Computed values

Crystal  Symmetry  System  Method  Result  experiment
chalcocyanite (CuO4S)  -  -  r2SCAN+rVV10  density 3.97 g/cc; energy relative to the most stable decomposition products -73 meV per atom; cohesive energy (E_coh) 4.37 eV per atom  density = 3.89 g/cm³ (chalcocyanite, calculated from the cell, X-ray cell), cohesive energy = 2385.2 kJ/mol (298.15 K, atomisation enthalpy at 298 K)
OsSi18W8  I4/mmm  -  r2SCAN meta-GGA  density 9.97 g/cc; energy relative to the most stable decomposition products 57 meV per atom; cohesive energy (E_coh) 6.05 eV per atom; DOS at EF 0.19 per eV per atom  -
tetragonal CsN3  -  -  r2SCAN+rVV10  density 3.46 g/cc; energy relative to the most stable decomposition products -17 meV per atom; cohesive energy (E_coh) 4.04 eV per atom  density = 3.5 g/cm³ (approximate)
Cl15Li31MnO8Se  P4mm  -  r2SCAN meta-GGA  density 2.22 g/cc; energy relative to the most stable decomposition products 40 meV per atom; cohesive energy (E_coh) 3.69 eV per atom  -
CaHfLaO6Sc  Pc  -  r2SCAN meta-GGA  density 6.33 g/cc; energy relative to the most stable decomposition products 10 meV per atom; cohesive energy (E_coh) 7.08 eV per atom  -
Ca2CoMnO10Si2  P-1  -  r2SCAN meta-GGA  density 3.93 g/cc; energy relative to the most stable decomposition products 38 meV per atom; cohesive energy (E_coh) 5.72 eV per atom  -
SbTe3  P-3m1  -  r2SCAN+rVV10  density 6.55 g/cc; energy relative to the most stable decomposition products 66 meV per atom; cohesive energy (E_coh) 2.59 eV per atom; DOS at EF 0.62 per eV per atom  -
CeSb2U  R-3m  -  r2SCAN meta-GGA  density 7.86 g/cc; energy relative to the most stable decomposition products 10 meV per atom; cohesive energy (E_coh) 4.70 eV per atom  -
HfN2Y2  P6_3/mmc  -  r2SCAN meta-GGA  density 7.63 g/cc; energy relative to the most stable decomposition products 149 meV per atom; cohesive energy (E_coh) 6.28 eV per atom; DOS at EF 0.32 per eV per atom  -
CaO3S  P6_3  -  r2SCAN meta-GGA  density 2.95 g/cc; energy relative to the most stable decomposition products 58 meV per atom; cohesive energy (E_coh) 5.05 eV per atom  -
K3Sr5Ge4Ta4O24  R-3m  -  r2SCAN meta-GGA  density 6.58 g/cc; energy relative to the most stable decomposition products 60 meV per atom; cohesive energy (E_coh) 5.90 eV per atom; DOS at EF 0.13 per eV per atom  -
Bi4MgO9  P2/c  -  r2SCAN meta-GGA  density 8.37 g/cc; energy relative to the most stable decomposition products 68 meV per atom; cohesive energy (E_coh) 3.90 eV per atom  -
F2NbO4Ta  Pnma  -  r2SCAN+rVV10  density 5.28 g/cc; energy relative to the most stable decomposition products 12 meV per atom; cohesive energy (E_coh) 6.71 eV per atom  -
La2N4Zr3  R-3m  -  r2SCAN meta-GGA  density 7.00 g/cc; energy relative to the most stable decomposition products 78 meV per atom; cohesive energy (E_coh) 6.47 eV per atom; DOS at EF 0.58 per eV per atom  -
K3Ba70(BO3)24P23  P-3m1  no spin  r2SCAN meta-GGA  density 4.53 g/cc; cohesive energy (E_coh) 5.46 eV per atom  -
B6Ba3Ca5N12Na2  P-1  -  r2SCAN meta-GGA  density 3.49 g/cc; energy relative to the most stable decomposition products 2 meV per atom; cohesive energy (E_coh) 5.29 eV per atom  -
Ge2Ir3Li  Pnma  -  r2SCAN meta-GGA  density 13.38 g/cc; energy relative to the most stable decomposition products 116 meV per atom; cohesive energy (E_coh) 5.40 eV per atom; DOS at EF 0.32 per eV per atom  -
Al7La6Pd16  Fm-3m  -  r2SCAN meta-GGA  density 8.41 g/cc; energy relative to the most stable decomposition products 52 meV per atom; cohesive energy (E_coh) 4.80 eV per atom; DOS at EF 0.66 per eV per atom  -
Mg2Hf  P-3m1  -  r2SCAN meta-GGA  density 5.71 g/cc; energy relative to the most stable decomposition products 108 meV per atom; cohesive energy (E_coh) 3.16 eV per atom; DOS at EF 0.48 per eV per atom  -
CaK2O8S2  R-3m  -  r2SCAN meta-GGA  density 3.01 g/cc; energy relative to the most stable decomposition products 4 meV per atom; cohesive energy (E_coh) 4.70 eV per atom  -
Hf12K5N18  P2/m  -  r2SCAN meta-GGA  density 8.58 g/cc; energy relative to the most stable decomposition products 35 meV per atom; cohesive energy (E_coh) 6.36 eV per atom; DOS at EF 0.32 per eV per atom  -
O6PtV2  P-1  -  r2SCAN meta-GGA  density 6.19 g/cc; energy relative to the most stable decomposition products 30 meV per atom; cohesive energy (E_coh) 5.57 eV per atom  -
Y7Ni8AlF40  P2  -  r2SCAN+U  density 4.00 g/cc; energy relative to the most stable decomposition products 91 meV per atom  -
B9Ru14  P-6  -  r2SCAN meta-GGA  density 10.03 g/cc; energy relative to the most stable decomposition products 42 meV per atom; cohesive energy (E_coh) 6.49 eV per atom; DOS at EF 0.45 per eV per atom  -
BaCuGa  P6_3/mmc  -  r2SCAN meta-GGA  density 5.61 g/cc; energy relative to the most stable decomposition products 113 meV per atom; cohesive energy (E_coh) 3.15 eV per atom; DOS at EF 0.79 per eV per atom  -
FrAc2SbTe2  P63/mmc  -  r2SCAN+D4  density 6.59 g/cc; energy relative to the most stable decomposition products 57 meV per atom  -
P2SiZn  Pna2_1  -  r2SCAN meta-GGA  density 3.41 g/cc; energy relative to the most stable decomposition products 8 meV per atom; cohesive energy (E_coh) 3.62 eV per atom  P2SiZn (I-42d): density = 3.39 g/cm³ (X-ray)
Ge2TeS  P21/c  -  r2SCAN+rVV10  density 5.03 g/cc; energy relative to the most stable decomposition products 63 meV per atom; cohesive energy (E_coh) 3.55 eV per atom  -
N2Sr  I4/mmm  -  r2SCAN meta-GGA  density 4.15 g/cc; energy relative to the most stable decomposition products -185 meV per atom; cohesive energy (E_coh) 4.45 eV per atom; DOS at EF 0.04 per eV per atom  -
As2HfZn  I-42d  -  r2SCAN+rVV10  density 6.56 g/cc; energy relative to the most stable decomposition products 279 meV per atom; cohesive energy (E_coh) 4.04 eV per atom  -
Ag9F2Pt6  P-31m  -  r2SCAN meta-GGA  density 13.42 g/cc; energy relative to the most stable decomposition products 67 meV per atom; cohesive energy (E_coh) 3.91 eV per atom; DOS at EF 0.36 per eV per atom  -
Mn2CoNiGe2  P21/m  -  r2SCAN meta-GGA  density 7.76 g/cc; energy relative to the most stable decomposition products 20 meV per atom; cohesive energy (E_coh) 4.20 eV per atom; DOS at EF 0.36 per eV per atom  -